NZP-type KHf2(PO4)3: calculated and measured properties

Density: expt.: 4.39 g/cm³ (single crystal, X-ray density, X-ray diffraction); 4.4 g/cm³ (single crystal, directly measured density) | calculated: r2SCAN 4.3 g/cm³